Calculated properties

r2SCAN gives SrPdAuSi₂ [I-4m2] (+2.4% strain along the [110] axis, no transverse cell relaxation) a minimum optical phonon frequency ω_min at the Γ point (imaginary modes negative) of 47.97 1/cm.

PET-OMAD-S (machine-learned potential) gives Ca2LuWO6 [C2/m] a minimum optical phonon frequency ω_min at the Γ point (imaginary modes negative) of 89.27 1/cm.

SevenNet-l3i5 (machine-learned potential) predicts that Cu₂Pb₃Se₂Te₃ [R3m] has a minimum optical phonon frequency ω_min at the Γ point (imaginary modes negative) of -37.27 1/cm.

MACE-MPA-0 (machine-learned potential) gives Zr2TiSiO8 [Imm2] a minimum optical phonon frequency ω_min at the Γ point (imaginary modes negative) of -103.8 1/cm.

GAM predicts that ordered BeS₀.₅Te₀.₅ [I-42d] (+3.6% (001) biaxial strain, out-of-plane dimension fixed) has a minimum optical phonon frequency ω_min at the Γ point (imaginary modes negative) of 119.7 1/cm, an average high-frequency dielectric constant of 6.357, an isotropically averaged refractive index n(λ → ∞) of 2.521 and a linear birefringence (e-ray index minus o-ray index) of -0.023.

PET-OMat-S (machine-learned potential) predicts that ordered Mg₀.₆Zn₀.₂Cd₀.₂ [Imm2] (pressure: 2 GPa) has a minimum optical phonon frequency ω_min at the Γ point (imaginary modes negative) of 27.68 1/cm.

rev-vdW-DF2 predicts that Cu₂TeBr₆ [R-3] has a minimum optical phonon frequency ω_min at the Γ point (imaginary modes negative) of 46.49 1/cm.

PET-OMat-S (machine-learned potential) predicts that AgCo2BO4 [I-42m] (remark: not the ground state) has a minimum optical phonon frequency ω_min at the Γ point (imaginary modes negative) of 84.43 1/cm.

r2SCAN+D3(BJ) predicts that NbPtS₃Se [P3m1] has a minimum optical phonon frequency ω_min at the Γ point (imaginary modes negative) of 18.43 1/cm.

BEEF-vdW gives ordered GaP₀.₆Sb₀.₄ [I-4m2] a minimum optical phonon frequency ω_min at the Γ point (imaginary modes negative) of 44.83 1/cm.

MACE-MPA-0 (machine-learned potential) predicts that VIrCo [P63/mmc] (-1.5% biaxial strain in the (0001) plane) has a minimum optical phonon frequency ω_min at the Γ point (imaginary modes negative) of 108.4 1/cm.

rVV10 gives ordered MgBr₀.₅I₁.₅ [Pm] a minimum optical phonon frequency ω_min at the Γ point (imaginary modes negative) of 61.06 1/cm.